DFT results

When 3C-SiC (F-43m) with Pb on 6.25% of the C sites (3.0×10²¹ cm⁻³) (periodic array of neutral dopants, at the undoped r2SCAN lattice) is calculated with DFT-r2SCAN (remark: not checked against measurements), the mean lattice strain Δa/a on cell relaxation is 2.570 %, the (Δa/a)/N_dopant is 8.50 Å^3 and the computed band gap change due to dopant-induced lattice strain alone is 0.050 eV.
When 2H-MoTe2 (P63/mmc) with O on 2.08% of the Te sites (5.4×10²⁰ cm⁻³) (bulk layered crystal, periodic array of neutral dopants, at the undoped r2SCAN+rVV10 lattice) is calculated with r²SCAN+rVV10 (remark: not checked against measurements), the mean lattice strain Δa/a on cell relaxation is -0.233 %, the lattice strain Δc/c₀ at zero stress is 0.349 %, the linear strain transverse to c on releasing the cell constraint is -0.524 %, the (Δa/a)/N_dopant is -4.31 Å^3 and the computed band gap change due to dopant-induced lattice strain alone is 0.032 eV.
We ran DFT-r2SCAN on cubic SiC (3C, F-43m) doped with 7.6×10²⁰ cm⁻³ Mg (1.56% of the Si sites) (periodic array of neutral dopants, at the undoped r2SCAN lattice) (remark: not checked against measurements) and found that its mean lattice strain Δa/a on cell relaxation is 0.183 %, its (Δa/a)/N_dopant is 2.42 Å^3 and its computed band gap change due to dopant-induced lattice strain alone is 0.004 eV.